First-principles data

Within HSE06 hybrid DFT, W on Hf's site next to interstitial H in monoclinic HfO2 (space group P21/c) (net spin 2 μB at charge -1 and 1 μB at charge -2, in a metastable form at charge -2) (remark: from an extrapolated curve; such barriers missed their lab check, and real ones can be far lower) is found to have a classical activation energy for electron capture at charge -1, from the CC diagram of 0.21 eV and an electron capture barrier from Marcus theory (initial charge state -1) of 0.22 eV. Within HSE06 hybrid DFT, the N_i defect in c-boron nitride (net spin 2 μB at charge +1 and 1 μB at charge 0) (remark: such barriers missed their lab check, and real ones can be far lower) is found to have a classical h⁺ capture barrier (CCD curve crossing, q_initial = 0) of 0.57 eV and a Marcus-theory energy barrier to hole capture, initial charge 0 of 0.43 eV. Within r2SCAN meta-GGA, Mg on Al's site next to a vacancy of Al in wurtzite AlN (space group P63mc) (net spin 2 μB at charge +2 and 1 μB at charge +1, in a metastable form at charge +1) (remark: the same atoms are lower as another defect; one charge is never the lowest (negative U); such barriers missed their lab check, and real ones can be far lower) is found to have a classical h⁺ capture barrier (CCD curve crossing, q_initial = +1) of 0.06 eV and a Marcus-theory energy barrier to hole capture, initial charge +1 of 0.05 eV. Within DD-r2SCAN, interstitial N in bixbyite In2O3 (space group Ia-3) (net spin 2 μB at charge +1 and 1 μB at charge 0) (remark: the host also self-traps holes; such barriers missed their lab check, and real ones can be far lower) is found to have a classical h⁺ capture barrier (CCD curve crossing, q_initial = 0) of 0.72 eV. The Zr_Si–Zr_Si center in alpha-quartz silica (net spin 0 μB at charge 0 and 1 μB at charge -1, in a metastable form at charge -1) was studied in HSE06 hybrid DFT (remark: the same atoms are lower as another defect; the pair isn't bound at some charges; one vibration describes it poorly; such barriers missed their lab check, and real ones can be far lower), where its classical activation energy for electron capture at charge 0, from the CC diagram equals 0.23 eV. Within HSE06 hybrid DFT, the Ru_Zn defect in zinc oxide (net spin 4 μB at charge +2 and 5 μB at charge +1, in a metastable form at charge +2) (remark: a lower electronic state was found; one vibration describes it poorly; such barriers missed their lab check, and real ones can be far lower) is found to have a classical activation energy for electron capture at charge +2, from the CC diagram of 0.11 eV and a classical h⁺ capture barrier (CCD curve crossing, q_initial = +1) of 0.15 eV. Within r2SCAN meta-GGA, the V_O defect in theta-aluminum oxide (space group C2/m) (on the O site with 3 Al neighbours at a mean 1.83 Å, net spin 0 μB at charge +2 and 1 μB at charge +1) (remark: one charge is never the lowest (negative U); one vibration describes it poorly; from an extrapolated curve; such barriers missed their lab check, and real ones can be far lower) is found to have a classical activation energy for electron capture at charge +2, from the CC diagram of 0.24 eV. The C_O–H_i center in β-gallium(III) oxide (on the O site with 3 Ga neighbours at a mean 1.91 Å, net spin 0 μB at charge +3 and 1 μB at charge +2, in a metastable form at charge +3) was studied in HISS (remark: it has rearranged away from the named sites; one charge is never the lowest (negative U); from an extrapolated curve; such barriers missed their lab check, and real ones can be far lower), where its classical activation energy for electron capture at charge +3, from the CC diagram equals 0.34 eV. The Cl_O defect in m-zirconium dioxide (on the O site with 3 Zr neighbours at a mean 2.09 Å, net spin 1 μB at charge 0 and 0 μB at charge -1) was studied in HISS (remark: a lower electronic state was found; such barriers missed their lab check, and real ones can be far lower), where its classical activation energy for electron capture at charge 0, from the CC diagram equals 0.08 eV and its electron capture barrier from Marcus theory (initial charge state 0) equals 0.09 eV. Within DD-r2SCAN, the As_Ge–P_Ge center in germanium (net spin 1 μB at charge +1 and 0 μB at charge 0, in a metastable form at charge 0) (remark: the pair isn't bound at some charges; from an extrapolated curve; such barriers missed their lab check, and real ones can be far lower) is found to have a classical activation energy for electron capture at charge +1, from the CC diagram of 0.15 eV. Within DD-r2SCAN, the Rh_Ga defect in gallium phosphide (net spin 3 μB at charge -1 and 2 μB at charge -2) (remark: from an extrapolated curve; such barriers missed their lab check, and real ones can be far lower) is found to have a classical activation energy for electron capture at charge -1, from the CC diagram of 0.15 eV. The H_i defect in fluorite calcium fluoride (net spin 0 μB at charge +1 and 1 μB at charge 0) was studied in r2SCAN meta-GGA (remark: one charge is never the lowest (negative U); one vibration describes it poorly; from an extrapolated curve; such barriers missed their lab check, and real ones can be far lower), where its classical activation energy for electron capture at charge +1, from the CC diagram equals 0.58 eV, its electron capture barrier from Marcus theory (initial charge state +1) equals 0.34 eV and its Marcus-theory energy barrier to hole capture, initial charge 0 equals 0.03 eV. Within DD-r2SCAN, Cd on Ti's site in tetragonal SrTiO3 (space group I4/mcm) (net spin 1 μB at charge +1 and 0 μB at charge 0, in a metastable form at charge 0) (remark: depends on the cell's size; may include a distortion of the host itself; such barriers missed their lab check, and real ones can be far lower) is found to have a classical activation energy for electron capture at charge +1, from the CC diagram of 0.37 eV. The O_N–H_i center in beta-silicon nitride (on the N site with 3 Si neighbours at a mean 1.73 Å, net spin 1 μB at charge -1 and 0 μB at charge -2, in a metastable form at charge -2) was studied in HSE06 hybrid DFT (remark: one charge is never the lowest (negative U); the pair isn't bound at some charges; such barriers missed their lab check, and real ones can be far lower), where its classical activation energy for electron capture at charge -1, from the CC diagram equals 0.30 eV. Within HSE06 hybrid DFT, interstitial O in HfZrO4 (space group Pc) (net spin 1 μB at charge +1 and 0 μB at charge 0) (remark: one charge is never the lowest (negative U); the carrier changes its orbital on the way; the host also self-traps holes; from an extrapolated curve; such barriers missed their lab check, and real ones can be far lower) is found to have a classical h⁺ capture barrier (CCD curve crossing, q_initial = 0) of 0.02 eV. Within DD-r2SCAN, the Ti_Si defect in sinoite (disilicon dinitride oxide) (net spin 0 μB at charge 0 and 1 μB at charge -1) (remark: such barriers missed their lab check, and real ones can be far lower) is found to have a classical activation energy for electron capture at charge 0, from the CC diagram of 1.16 eV and an electron capture barrier from Marcus theory (initial charge state 0) of 1.01 eV. The Y_Ti defect in anatase titanium dioxide (net spin 1 μB at charge 0 and 0 μB at charge -1) was studied in DD-r2SCAN (remark: the same atoms are lower as another defect; the host also self-traps holes; from an extrapolated curve; such barriers missed their lab check, and real ones can be far lower), where its classical h⁺ capture barrier (CCD curve crossing, q_initial = -1) equals 0.01 eV and its Marcus-theory energy barrier to hole capture, initial charge -1 equals 0.01 eV. Within r2SCAN meta-GGA, In on Si's site next to Sn on Si's site in diamond cubic Si (space group Fd-3m) (net spin 1 μB at charge 0 and 0 μB at charge -1) (remark: the pair isn't bound at some charges; from an extrapolated curve; such barriers missed their lab check, and real ones can be far lower) is found to have a classical activation energy for electron capture at charge 0, from the CC diagram of 0.35 eV and a classical h⁺ capture barrier (CCD curve crossing, q_initial = -1) of 0.20 eV. The V_Al defect in rhombohedral LAO (net spin 2 μB at charge +1 and 1 μB at charge 0, in a metastable form at charge 0) was studied in HSE06 hybrid DFT (remark: the same atoms are lower as another defect; the carrier changes its orbital on the way; from an extrapolated curve; such barriers missed their lab check, and real ones can be far lower), where its classical activation energy for electron capture at charge +1, from the CC diagram equals 1.72 eV and its classical h⁺ capture barrier (CCD curve crossing, q_initial = 0) equals 0.04 eV. Within HSE06 hybrid DFT, Si-site vanadium adjacent to an interstitial H atom in 4H-silicon carbide (on the hexagonal site of Si, net spin 2 μB at charge 0 and 1 μB at charge -1, in a metastable form at charge 0) (remark: a lower electronic state was found; one vibration describes it poorly; such barriers missed their lab check, and real ones can be far lower) is found to have a classical activation energy for electron capture at charge 0, from the CC diagram of 0.12 eV and an electron capture barrier from Marcus theory (initial charge state 0) of 0.03 eV. Within HISS, the Hf_In–V_Ga center in IGZO (space group P2/m) (with its cations ordered, on the In site with 6 O neighbours at a mean 2.19 Å, net spin 1 μB at charge +1 and 2 μB at charge 0, in a metastable form at charge +1) (remark: may be a broken-symmetry spin state; one charge is never the lowest (negative U); the carrier changes its orbital on the way; from an extrapolated curve; such barriers missed their lab check, and real ones can be far lower) is found to have a classical h⁺ capture barrier (CCD curve crossing, q_initial = 0) of 0.02 eV. Within HISS, a vacancy of Zn in zinc-blende ZnS (space group F-43m) (net spin 1 μB at charge +1 and 0 μB at charge 0) (remark: the carrier changes its orbital on the way; from an extrapolated curve; such barriers missed their lab check, and real ones can be far lower) is found to have a classical h⁺ capture barrier (CCD curve crossing, q_initial = 0) of 0.00 eV. Within DD-r2SCAN, the W_C defect in cubic diamond (carbon) (net spin 0 μB at charge +2 and 1 μB at charge +1) (remark: such barriers missed their lab check, and real ones can be far lower) is found to have a classical h⁺ capture barrier (CCD curve crossing, q_initial = +1) of 0.34 eV and a Marcus-theory energy barrier to hole capture, initial charge +1 of 0.05 eV. Within HSE06 hybrid DFT, interstitial H in cubic Y2O3 (space group Ia-3) (net spin 1 μB at charge 0 and 0 μB at charge -1, in a metastable form at charge 0) (remark: one charge is never the lowest (negative U); the host also self-traps holes; from an extrapolated curve; such barriers missed their lab check, and real ones can be far lower) is found to have a classical h⁺ capture barrier (CCD curve crossing, q_initial = -1) of 0.08 eV.